Hf1 In1 Pd2 (P4/mmm), -0.8% isotropic strain within the (001) plane by LDA => average volume per atom 17.2 Å^3/atom